Simulation summary

crystal, space group, case, method, remark, ionization energy [eV]
Nd3NSe3 (100) surface, "Pnma, orthorhombic", -, r²SCAN, 4f levels left out, 5.13
AcN, P63mc, (11-20) surface, r2SCAN+rVV10, -, 1.86
Y2O4 (11-1) surface, "C2/m, monoclinic", -, r2SCAN+rVV10, -, 5.53
Ba5Nb2O11 (001) surface, "C2/c, monoclinic", -, r²SCAN, -, 2.84
SnHgAg2Te2S2 (100) surface, "C2, monoclinic", -, r²SCAN, -, 5.10
IrZnSr2O6 (101) surface, "I4/m, tetragonal", -, r²SCAN, -, 4.38
CdI2-type MnO2 (0001) surface, -, -, r2SCAN+U, -, 8.62
BeCd2Te3 (010) surface, "Cc, monoclinic", -, r2SCAN+rVV10, -, 5.56
GaBiTe (001) surface, "Pnma, orthorhombic", -, r2SCAN+rVV10, -, 5.18
Ca2InPN4, Pmn21, (110) surface, r²SCAN, -, 2.81
cristobalite-like GeSe2 (110) surface, "I-42d, tetragonal", -, r2SCAN+rVV10, -, 5.96
BiTaO4, Pnna, (010) surface, r²SCAN, -, 5.60
Be2ZnS3 (100) surface, "Fdd2, orthorhombic", -, r2SCAN+rVV10, -, 6.62
Al2CS (0001) surface, "P-3m1, trigonal", -, r²SCAN, -, 5.84
ZnCaOSe (10-10) surface, "P63mc, hexagonal", -, r²SCAN, -, 5.22
T2-Al2MgC2 (0001) surface, -, -, r²SCAN, -, 4.01
irarsite (IrAsS), P213, (100) surface, r2SCAN+rVV10, -, 5.24
Mg2Cd2TeSe3, C2, (101) surface, r2SCAN+rVV10, -, 6.13
LaCO, C2/m, (11-1) surface, r2SCAN+rVV10, -, 5.57
CrErTeO6 (10-12) surface, "P-31c, trigonal", -, r2SCAN+U, 4f levels left out, 5.39
ZnCd4O5 (11-20) surface, "R3m, rhombohedral", -, r²SCAN, -, 5.76
Al2GaNa4Si3O12Cl (010) surface, "Cc, monoclinic", -, r²SCAN, -, 6.08
Cu2ZnSnTe2Se2, C2, (100) surface, r²SCAN, -, 4.84
Mg4HgS5, R3m, (11-20) surface, r²SCAN, -, 6.01
OsSm6O12 (0001) surface, "R-3, rhombohedral", -, r²SCAN, 4f levels left out, 4.79
RbGaI3, P21/c, (011) surface, r²SCAN, -, 5.80
CrLiP2O7 (20-1) surface, "C2, monoclinic", -, r2SCAN+U, -, 7.10
ZnSrOSe (10-10) surface, "P63mc, hexagonal", -, r2SCAN+rVV10, -, 5.12
Pt2Pb2Rb2O7 (010) surface, "P-1, triclinic", -, r²SCAN, -, 3.36
AlLiSi2O6 (110) surface, "C2/c, monoclinic", -, r²SCAN, -, 7.93
Nb2TiZnO8 (010) surface, "C2/c, monoclinic", -, r2SCAN+rVV10, -, 7.55
chalcopyrite CaGeN2 (110) surface, -, -, r²SCAN, -, 4.59